Task: estimate the PET-OMat-S (machine-learned potential) result for SrAs (101̄0) in P6̄2m (thickness t = 14.3 Å).
Answer: surface energy 0.69 J/m²

Q: What does PET-OMat-S (machine-learned potential) give for BeGeAs₂ (112̄0) in R3m (thickness t = 9.7 Å)?
A: The surface energy is 0.71 J/m².

Task: estimate the revPBE result for ordered Zr₀.₂₅Ti₁.₇₅N (010) in Amm2 (thickness t = 3.5 Å) (remark: doubtful: it includes the strain energy of another functional's geometry).
Answer: surface energy 2.27 J/m²

Q: What does DFT-LDA give for the (10-10) surface of PbS in P63mc (3.6 Å film) (remark: doubtful: it includes the strain energy of another functional's geometry)?
A: The surface energy is 0.47 J/m².

Q: What does PET-OMAD-S (machine-learned potential) give for the (100) surface of perovskite BaZrS3 in Pnma (10.6 Å film)?
A: The surface energy is 0.59 J/m².

Q: What does MACE-MPA-0 (machine-learned potential) give for Cu₃Ni (111) in Pm3̄m (thickness t = 8.2 Å)?
A: The surface energy is 1.41 J/m².

Q: What does DFT (PBEsol) give for LaSbTe (100) in P4/nmm (thickness t = 8.8 Å) (remark: doubtful: it includes the strain energy of another functional's geometry)?
A: The surface energy is 0.83 J/m².

Q: What does MACE-MPA-0 (machine-learned potential) give for α-Ta₂C (101̄0) (thickness t = 13.4 Å)?
A: The surface energy is 3.20 J/m².

Task: estimate the PET-OMat-S (machine-learned potential) result for Mn₂NiZn (110) in P4/mmm (thickness t = 6.2 Å).
Answer: surface energy 1.56 J/m²

Q: What does DFT-LDA give for TiNiSi₂ (100) in Pmmn (thickness t = 7.7 Å) (remark: doubtful: it includes the strain energy of another functional's geometry)?
A: The surface energy is 1.63 J/m².

Q: What does SevenNet-0 (machine-learned potential) give for the (010) surface of In4AlP3Sb2 in R3m (6.4 Å film)?
A: The surface energy is 0.42 J/m².

Q: What does DFT (r2SCAN) give for W₂MoSi₆ (001) in C222 (thickness t = 19.8 Å) (remark: doubtful: it includes the strain energy of another functional's geometry)?
A: The surface energy is 2.13 J/m².

Q: What does PET-OMat-S (machine-learned potential) give for half-Heusler ZrCoBi (110) (thickness t = 4.4 Å)?
A: The surface energy is 1.24 J/m².

Task: estimate the DFT (PBE) result for PdAu₂ (001) in I4/mmm (thickness t = 5.9 Å).
Answer: surface energy 0.92 J/m²

Task: estimate the DFT (PBEsol) result for CuPt-ordered Ga₀.₅Al₀.₅As (112̄0) (thickness t = 6.0 Å).
Answer: surface energy 0.80 J/m²

Q: What does DFT (PBE) give for MoPt2-type VPt₂ (001) in Immm (thickness t = 4.2 Å)?
A: The surface energy is 2.24 J/m².